formula & space group & system & method & remark & substitution energy E_sub [eV] \\
\hline
tetragonal Ba2CaReO6 & - & tantalum replacing rhenium, 1-in-4 replacement & r²SCAN & - & -5.22 \\
thallium copper manganese selenide TlCuMnSe2 & I-4m2, #119 & indium replacing manganese, 1-in-5 replacement & r²SCAN+rVV10 & not the ground state & 1.65 \\
Hf4CoBi2 intermetallic & C2/c, #15 & ruthenium replacing cobalt, 1-in-4 replacement & PET-OMat-S (machine-learned potential) & - & -0.37 \\
delafossite PdCoO2 & R-3m & Au substituting for Co, 1 in 7 & HSE06 & doubtful: it includes the strain energy of another functional's geometry & 7.59 \\
A15 V3Ni & - & lead replacing vanadium, 1-in-24 replacement & r²SCAN+SOC & doubtful: it includes the strain energy of another functional's geometry & 1.80 \\
Ni3In & P63/mmc & Zr substituting for In, 1 in 6 & PET-OMat-S (machine-learned potential) & - & -1.55 \\
niobium digermanide & P6422, #181 & tungsten replacing niobium, 1-in-9 replacement & PET-OMat-S (machine-learned potential) & - & 1.44 \\
Zn6STe5 & Pm, #6 & mercury replacing zinc (site 5 of 6), 1-in-12 replacement & HSE06 & doubtful: it includes the strain energy of another functional's geometry & 0.88 \\
triiron aluminide & Fm-3m, #225 & manganese replacing aluminum, 1-in-8 replacement & PBEsol & - & 1.04 \\
chalcopyrite silver indium telluride & - & phosphorus replacing indium, 1-in-8 replacement & vdW-DF2 & doubtful: it includes the strain energy of another functional's geometry & 1.89 \\
Ti2WNb2C5 & R3m & Hf substituting for Nb (site 2 of 2), 1 in 8 & r²SCAN & - & -0.79 \\
zirconium ruthenium antimonide Zr5RuSb3 & P63/mcm, #193 & silicon replacing antimony, 1-in-12 replacement & r²SCAN+SOC & doubtful: it includes the strain energy of another functional's geometry & -0.04 \\
hafnium platinum silicide HfPtSi & Pnma, #62 & bismuth replacing silicon, 1-in-8 replacement & r²SCAN & - & 3.37 \\
Ba2Ca2PBiO & I4mm & Sr substituting for Ba (6-fold site), 1 in 10 & MS-B86bl & doubtful: it includes the strain energy of another functional's geometry & 0.07 \\
lanthanum hafnium antimonide La3HfSb5 & P63/mcm, #193 & calcium replacing lanthanum, 1-in-12 replacement & PBEsol & - & 0.86 \\
diniobium carbide & Pnma, #62 & silicon replacing carbon, 1-in-8 replacement & r²SCAN+D3(BJ)-ATM & - & 3.13 \\
MgNiZn11 & P-1 & Co substituting for Zn (next to 10 Zn), 1 in 22 & PET-OMat-S (machine-learned potential) & doubtful & -0.56 \\
nickel monosilicide & Pmmn, #59 & gallium replacing nickel, 1-in-16 replacement & r²SCAN & - & 3.12 \\
indium gallium telluride In3Ga2Te5 & C2/m, #12 & iron replacing gallium, 1-in-6 replacement & PBEsol & - & 0.86 \\
platinum telluride PtTe & R-3m, #166 & molybdenum replacing platinum, 1-in-14 replacement & r²SCAN & doubtful: it includes the strain energy of another functional's geometry & 1.45 \\
In2PSb & Pm, #6 & lead replacing indium (site 4 of 6), 1-in-12 replacement & mBEEF & doubtful: it includes the strain energy of another functional's geometry & 1.12 \\
stannite-type copper zinc germanium sulfide & - & rhodium replacing copper, 1-in-8 replacement & PET-OMat-S (machine-learned potential) & - & 1.46 \\
LaGa3 intermetallic & C2/m, #12 & zinc replacing gallium (site 3 of 3), 1-in-24 replacement & PBEsol & - & 0.07 \\
lanthanum ruthenium telluride La3RuTe2 & I4/mmm, #139 & potassium replacing lanthanum (6-fold site), 1-in-15 replacement & r²SCAN & - & 1.61 \\
Hf2S3Se & - & P substituting for Se in a sheet, 1 in 6 & r²SCAN & doubtful & 2.53 \\
Ba4SrAu2O8 & I4/mmm & Na substituting for Ba, 1 in 12 & SevenNet-l3i5 (machine-learned potential) & - & 2.50 \\
La4GeTe3 & Cmmm, #65 & selenium replacing tellurium (site 2 of 2), 1-in-12 replacement & r²SCAN & - & -0.81 \\
In5AlP5Sb & P3m1, #156 & sulfur replacing phosphorus (site 2 of 5), 1-in-15 replacement & OFR2 & doubtful: it includes the strain energy of another functional's geometry & 0.22 \\
tantalum disilicide & P3212, #153 & silver replacing tantalum, 1-in-9 replacement & SCAN & doubtful: it includes the strain energy of another functional's geometry & 3.82 \\
TaNb5AsP5 & P1, #1 & lead replacing arsenic, 1-in-4 replacement & MS0 & doubtful: it includes the strain energy of another functional's geometry & 3.44 \\
In3P2Sb & Cm, #8 & tin replacing indium (site 1 of 6), 1-in-18 replacement & PBEsol & doubtful & 0.68 \\
strontium scandium chromium oxide Sr3ScCrO6 & R-3c, #167 & nitrogen replacing oxygen, 1-in-24 replacement & PBEsol & not the ground state & 4.00 \\